| formula | case | functional | remark | result |
|---|---|---|---|---|
| adsorbed CF3 on Ir(211) | - | r2SCAN+rVV10//rev-vdW-DF2 | the same calculation in rev-vdW-DF2 missed its lab check | formation energy w.r.t. HF(g) + CH4(g) + H2(g) 1.62 eV |
| HfSiO4 in the amorphous state | one H2O molecule | transition-state theory on PBE0-D3(BJ) on r2SCAN+rVV10 geometries | not checked against measurements; a learned potential made the glass; for the intact gas, which may also react with the glass; uncertain by an order of magnitude or more; a real film may be far more permeable; in some cells a lower path may be missing, or the barrier is only a lower bound for its path, or the gas only turns or shifts at the saddle, or one of the path's saddles is unconfirmed, so the barrier may be too low | log10 P (P in mol m⁻¹ s⁻¹ Pa⁻¹, dilute gas, 200 °C, median of 5 cells) -20.8; log10 P (P in mol m⁻¹ s⁻¹ Pa⁻¹, dilute gas, 400 °C, median of 5 cells) -19.3; log10 P (P in mol m⁻¹ s⁻¹ Pa⁻¹, dilute gas, 900 °C, median of 5 cells) -17.7 |
| Ta((CH3)3CN)(N(CH3)2)2 adsorbed on Al-terminated Al3Ta(110) | - | optB88-vdW//rev-vdW-DF2 | the same calculation in rev-vdW-DF2 missed its lab check | formation energy taking Ta(s), CH4(g), NH3(g) and H2(g) as the reference states 3.53 eV |
| the gas-phase reaction SbH2(OiPr) → SbH + iPrOH | - | r2SCAN-D4//PBE0-D3(BJ) | not checked against measurements; the products need a change of spin | Δ‡H at 298 K (one step) 176.6 kJ/mol |
| gas-phase dissociative electron attachment e⁻ + Zr(NCO)(OMe)3 → Zr(NCO)(OMe)2 + OCH3⁻ | - | B2GP-PLYP-D3(BJ)//ωB97X-D3(BJ) | not checked against measurements | reaction threshold energy from thermochemistry at 0 K 3.50 eV |
| gas-phase dissociation BMe2(NSi2H6)⁻ → BMe2⁻ + NSi2H6 | - | ωB97M-V//ωB97X-D3(BJ) | not checked against measurements; the ion is at best metastable | dissociation energy (T = 0 K) 4.90 eV |
| wurtzite AlN co-doped with Mg (12.5% of cation sites) and Zr (12.5% of cation sites) | zero stress, single Al36Mg6Zr6N48 SQS, homogeneous polarization switching via the nonpolar h-BN-like phase | r2SCAN+rVV10 | this method missed its lab check; real films switch at far lower fields | intrinsic coercive field for forward switching, from the steepest slope of the energy path 17.3 MV/cm; backward intrinsic coercive field (maximum-slope estimate from the switching path) 17.3 MV/cm |
| amorphous SiO2 bearing 4.1 Si-CH3 per nm², with adsorbed W(CO)6 | adsorbed as the whole molecule, 0.69 per square nanometre | r2SCAN+rVV10 | one small patch, and a learned potential made the glass | energy cost of deforming the surface to its adsorbed geometry 0.01 eV; adsorbate contribution to the deformation energy 0.01 eV; interaction energy (E_int) of the distorted fragments, adsorbate and surface -0.58 eV; ΔEc,nl on adsorption (nonlocal dispersion term) -0.40 eV |
| V_O defect in amorphous In-Ga oxide, In/Ga = 1/1 | model 7 (180 atoms/cell), Fermi level at EC, reservoir ½O2 | HSE06 (relaxed in HSE06) | a learned potential made the glass; not checked against measurements | formation energy at the most stable site in charge state 0 2.28 eV |
| bare TiN(100) versus amorphous SiO2 with 4.1 OH per nm² | initial uptake of MoCl5 after the inhibitor methanethiol (100 Pa; a layer with a one-molecule gap in each cell wherever it stays), precursor pressure at the surface 10 Pa | transition-state theory on optB88-vdW//r2SCAN+rVV10 (no better than guessing on published processes) | r2SCAN+rVV10 missed its lab check on sticking probabilities; first steps on ideal surfaces, not a film's selectivity; one patch of a glass that a learned potential made; the limits are for a further step that takes 1 s or no time; the slab has a lower form; this approach missed its lab check on selectivity; uptake on SiO2 may be too low; uptake on TiN(100) is rough | lower end of the estimated range of log10 of the TiN(100) versus SiO2 uptake-rate ratio at 400 °C -3.5; upper limit of lg(R_TiN(100)/R_SiO2) at T = 400 °C 0.4 |
| AlCl3 adsorbed on F-terminated Si(100)-(2×1) with one F per dimer atom | adsorbed as the whole molecule, 0.85 per square nanometre | RPA@PBEsol//r2SCAN+rVV10 | not checked against measurements; counts from the monomer, though the vapour can be largely dimers; at best metastable, as a reacted form is lower in r2SCAN+rVV10 | adsorbate binding energy Eb (more negative = stronger binding) -0.81 eV |
| regular Si-Si bond site in the near-interface region of SiO2 on (001)-oriented Si0.5Ge0.5 pseudomorphically strained to Si | 1.4 Å into the Si0.5Ge0.5 from interface 1, at a site bonded to 1 Ge + 1 O + 2 Si | HISS | one site in one model; one charge is only metastable; the same calculation in HSE06 missed its lab check | (+2/0) charge transition level above the VBM of Si0.5Ge0.5 -0.99 eV; (0/-1) charge transition level above the VBM of Si0.5Ge0.5 1.13 eV |
| alpha-Al2O3 | native Al interstitial, defect charge +2, electron spin 1/2, point symmetry ~C3 | PBEsol on HSE06 geometries | this charge is never the stable one | summed spin population Σρ(Al) 0.54 electrons; summed spin population Σρ(O) 0.46 electrons |
| amorphous InGaZnO4 (cooled at 270 K/ps) | O atom (bonded to 3 In and 1 Ga; 3.07 Å from the defect) at interstitial H (charge +1; as a hydroxyl; nearest metals Zn at 2.4 Å, In at 2.6 Å, Ga at 2.6 Å, In at 2.8 Å and In at 2.9 Å) | HSE06 on r2SCAN geometries | such values missed their lab check; a learned potential made the glass | ¹⁷O C_Q 3.15 MHz |
| I in place of one Cu atom 5.4 Å below the Cu(100) surface | - | r2SCAN+rVV10 on rescaled rev-vdW-DF2 geometries | the same calculation in rev-vdW-DF2 missed its lab check on pure metals | ΔE for host + HI(g) → host with I replacing one Cu + ½ H2(g) + Cu(s) 2.67 eV |
| β-Si3N4(0001) surface with 6.0 NH2 groups and 6.0 NH groups per nm² | etch step (*N)2(*NH)Si(OH) + H2O(g) → (*N)2Si(OH)2···*NH2 (H2O adding across the Si-N back bond (to *NH), with a neighbouring group of the surface as the proton's relay), lateral cell size: 1.50 nm² | RPBE//r2SCAN+rVV10 | not checked against measurements | pre-reaction adsorption energy (negative = favorable) -0.25 eV; ΔE (separated reactants → product) 1.73 eV |